We ran HSE06 on tetragonal ZrO₂:Ba,W (P42/nmc, 6.25% Ba and 6.25% W relative to all cations) (fully relaxed, single Zr₂₈Ba₂W₂O₆₄ SQS) (remark: not checked against measurements; the tetragonal cell is distorted, and is tetragonal only on average) and found that its shortest edge of the pseudocubic cell is 5.140 Å, its middle edge of the pseudocubic cell is 5.161 Å and its longest edge of the pseudocubic cell is 5.252 Å.
When P42/nmc-phase HfO₂ with 6.25% Al cation substitution, charge-compensated by vacancies on 1.56% of O sites, plus uncompensated vacancies on another 1.56% of O sites (fully relaxed, single Hf₃₀Al₂O₆₂ SQS) is calculated with r2SCAN (remark: not checked against measurements; the tetragonal cell is distorted, and is tetragonal only on average), the shortest edge of the pseudocubic cell is 5.054 Å, the middle edge of the pseudocubic cell is 5.055 Å and the longest edge of the pseudocubic cell is 5.174 Å.
When P42/nmc tetragonal ZrO₂ containing 6.25% germanium on the metal sites (fully relaxed, single Zr₃₀Ge₂O₆₄ SQS) is calculated with PBEsol (remark: not checked against measurements), the shortest edge of the pseudocubic cell is 5.057 Å, the middle edge of the pseudocubic cell is 5.067 Å and the longest edge of the pseudocubic cell is 5.177 Å.
We ran r2SCAN on t-ZrO₂:Gd (P42/nmc) with 12.5% Gd on the cation sublattice and 3.12% charge-compensating V_O on the O sublattice (epitaxial constraint: polar phase (001), biaxial strain -2%, orientation of lowest energy for this phase, 1 SQS, Zr₂₈Gd₄O₆₂) (remark: not checked against measurements; the tetragonal cell is distorted, and is tetragonal only on average) and found that its shortest edge of the pseudocubic cell is 5.019 Å, its middle edge of the pseudocubic cell is 5.203 Å and its longest edge of the pseudocubic cell is 5.220 Å.
We ran PBEsol on Ba-doped m-HfO₂ (P21/c), 6.25 cat% Ba, with 3.12% compensating O vacancies (fully relaxed, single Hf₃₀Ba₂O₆₂ SQS) (remark: not checked against measurements) and found that its shortest edge of the pseudocubic cell is 5.142 Å, its middle edge of the pseudocubic cell is 5.142 Å and its longest edge of the pseudocubic cell is 5.361 Å.
When Si-doped monoclinic ZrO₂ (P21/c) with 6.25% of cation sites substituted (epitaxial constraint: polar phase (001), biaxial strain -1%, orientation of lowest energy for this phase, 1 SQS, Zr₃₀Si₂O₆₄) is calculated with PBEsol (remark: not checked against measurements; the monoclinic phase is strongly distorted), the shortest edge of the pseudocubic cell is 4.988 Å, the middle edge of the pseudocubic cell is 5.237 Å and the longest edge of the pseudocubic cell is 5.394 Å.
When tetragonal (P42/nmc) Hf0.75Zr0.25O2 with La on 6.25% of the cation sites and compensating vacancies on 1.56% of the O sites (stress-free, one quasi-random Hf23Zr7La2O63 cell) is calculated with LDA (remark: not checked against measurements; the tetragonal cell is distorted, and is tetragonal only on average), the shortest edge of the pseudocubic cell is 5.068 Å, the middle edge of the pseudocubic cell is 5.074 Å and the longest edge of the pseudocubic cell is 5.102 Å.
We ran r2SCAN+rVV10 on Pbca Hf₀.₅Zr₀.₅O₂ doped with 3.12% Ge on the cation sublattice plus 1.56% uncompensated vacancies on the O sublattice (fully relaxed, single Zr₁₆Hf₁₅GeO₆₃ SQS) (remark: not checked against measurements) and found that its shortest edge of the pseudocubic cell is 5.007 Å, its middle edge of the pseudocubic cell is 5.080 Å and its longest edge of the pseudocubic cell is 5.249 Å.
We ran r2SCAN on polar orthorhombic (Pca21) HfO2 with Ba on 3.12% of the cation sites and compensating vacancies on 1.56% of the O sites (clamped to the polar phase's (001) plane at +2% biaxial strain, in its own lowest orientation, one quasi-random Hf31BaO63 cell) (remark: not checked against measurements) and found that its shortest edge of the pseudocubic cell is 4.987 Å, its middle edge of the pseudocubic cell is 5.134 Å and its longest edge of the pseudocubic cell is 5.375 Å.
We ran PBEsol on tetragonal ZrO₂:Ca,W (P42/nmc, 6.25% Ca and 6.25% W relative to all cations) (fully relaxed, single Zr₂₈Ca₂W₂O₆₄ SQS) (remark: not checked against measurements) and found that its shortest edge of the pseudocubic cell is 5.083 Å, its middle edge of the pseudocubic cell is 5.094 Å and its longest edge of the pseudocubic cell is 5.212 Å.
We ran LDA on ZrO₂ (Pca2₁) doped with Ce at 6.25% of the cation sublattice (epitaxial constraint: polar phase (001), biaxial strain -2%, orientation of lowest energy for this phase, 1 SQS, Zr₃₀Ce₂O₆₄) (remark: not checked against measurements) and found that its shortest edge of the pseudocubic cell is 4.942 Å, its middle edge of the pseudocubic cell is 5.124 Å and its longest edge of the pseudocubic cell is 5.252 Å.
We ran LDA on C-doped monoclinic HfO₂ (P21/c) with 12.5% of cation sites substituted (fully relaxed, single Hf₂₈C₄O₆₄ SQS) (remark: not checked against measurements) and found that its shortest edge of the pseudocubic cell is 5.065 Å, its middle edge of the pseudocubic cell is 5.074 Å and its longest edge of the pseudocubic cell is 5.282 Å.
When antipolar orthorhombic (Pbca) Hf0.5Zr0.5O2 with Ti on 6.25% of the cation sites (clamped to the polar phase's (001) plane at +3% biaxial strain, in its own lowest orientation, one quasi-random Hf15Zr15Ti2O64 cell) is calculated with r2SCAN+rVV10 (remark: not checked against measurements), the shortest edge of the pseudocubic cell is 4.872 Å, the middle edge of the pseudocubic cell is 5.169 Å and the longest edge of the pseudocubic cell is 5.400 Å.
We ran r2SCAN+rVV10 on tetragonal (P42/nmc) ZrO2 with La on 12.5% of the cation sites and compensating vacancies on 3.12% of the O sites, with the dopants clustered on neighbouring sites (Zr₂₈La₄O₆₂ cell at its equilibrium lattice parameters) (remark: not checked against measurements; the tetragonal cell is distorted, and is tetragonal only on average) and found that its shortest edge of the pseudocubic cell is 5.164 Å, its middle edge of the pseudocubic cell is 5.175 Å and its longest edge of the pseudocubic cell is 5.244 Å.
When Sc-doped m-ZrO₂ (P21/c), 6.25 cat% Sc, with 1.56% compensating O vacancies (fully relaxed, single Zr₃₀Sc₂O₆₃ SQS) is calculated with r2SCAN (remark: not checked against measurements), the shortest edge of the pseudocubic cell is 5.159 Å, the middle edge of the pseudocubic cell is 5.212 Å and the longest edge of the pseudocubic cell is 5.330 Å.
We ran r2SCAN on monoclinic (P21/c) Hf0.25Zr0.75O2 with Ce on 6.25% of the cation sites (stress-free, one quasi-random Zr23Hf7Ce2O64 cell) and found that its shortest edge of the pseudocubic cell is 5.174 Å, its middle edge of the pseudocubic cell is 5.233 Å and its longest edge of the pseudocubic cell is 5.351 Å.
We ran PBEsol on tetragonal (P42/nmc) HfO2 with La on 6.25% of the cation sites and Mo on 3.12% of the cation sites (stress-free, one quasi-random Hf29La2MoO64 cell) (remark: not checked against measurements; the tetragonal cell is distorted, and is tetragonal only on average) and found that its shortest edge of the pseudocubic cell is 5.099 Å, its middle edge of the pseudocubic cell is 5.108 Å and its longest edge of the pseudocubic cell is 5.176 Å.
When orthorhombic antipolar ZrO₂ (space group No. 61, Pbca) containing strontium on 3.12% of its cation sites and charge-balancing oxygen vacancies on 1.56% of its O sites (epitaxial constraint: polar phase (001), biaxial strain -2%, orientation of lowest energy for this phase, 1 SQS, Zr₃₁SrO₆₃) is calculated with PBEsol (remark: not checked against measurements), the shortest edge of the pseudocubic cell is 4.954 Å, the middle edge of the pseudocubic cell is 5.161 Å and the longest edge of the pseudocubic cell is 5.270 Å.
We ran PBEsol on t-Hf₀.₅Zr₀.₅O₂:Mn (P42/nmc) with 3.12% Mn on the cation sublattice and 1.56% charge-compensating V_O on the O sublattice (fully relaxed, single Zr₁₆Hf₁₅MnO₆₃ SQS) (remark: not checked against measurements) and found that its shortest edge of the pseudocubic cell is 5.061 Å, its middle edge of the pseudocubic cell is 5.061 Å and its longest edge of the pseudocubic cell is 5.163 Å.
We ran PBEsol on Er-doped m-Hf₀.₅Zr₀.₅O₂ (P21/c), 6.25 cat% Er, with 1.56% compensating O vacancies (fully relaxed, single Hf₁₅Zr₁₅Er₂O₆₃ SQS) (remark: not checked against measurements) and found that its shortest edge of the pseudocubic cell is 5.144 Å, its middle edge of the pseudocubic cell is 5.198 Å and its longest edge of the pseudocubic cell is 5.307 Å.
We ran PBEsol on Hf₀.₅Zr₀.₅O₂ (Pca2₁) doped with Ce at 6.25% of the cation sublattice (epitaxial constraint: polar phase (111), biaxial strain 0%, orientation of lowest energy for this phase, 1 SQS, Hf₁₅Zr₁₅Ce₂O₆₄) (remark: not checked against measurements) and found that its shortest edge of the pseudocubic cell is 5.067 Å, its middle edge of the pseudocubic cell is 5.088 Å and its longest edge of the pseudocubic cell is 5.255 Å.
When orthorhombic antipolar ZrO₂ (space group No. 61, Pbca) containing lanthanum on 18.8% of its cation sites and charge-balancing oxygen vacancies on 4.69% of its O sites (fully relaxed, single Zr₂₆La₆O₆₁ SQS) is calculated with r2SCAN+rVV10 (remark: not checked against measurements), the shortest edge of the pseudocubic cell is 5.173 Å, the middle edge of the pseudocubic cell is 5.199 Å and the longest edge of the pseudocubic cell is 5.304 Å.
We ran r2SCAN on monoclinic (P21/c) Hf0.5Zr0.5O2 with La on 12.5% of the cation sites and Nb on 12.5% of the cation sites (stress-free, one quasi-random Hf12Zr12La4Nb4O64 cell) (remark: not checked against measurements) and found that its shortest edge of the pseudocubic cell is 5.201 Å, its middle edge of the pseudocubic cell is 5.229 Å and its longest edge of the pseudocubic cell is 5.424 Å.
We ran r2SCAN on tetragonal ZrO₂:Gd,Nb (P42/nmc, 3.12% Gd and 3.12% Nb relative to all cations) (fully relaxed, single Zr₃₀GdNbO₆₄ SQS) (remark: not checked against measurements) and found that its shortest edge of the pseudocubic cell is 5.099 Å, its middle edge of the pseudocubic cell is 5.103 Å and its longest edge of the pseudocubic cell is 5.237 Å.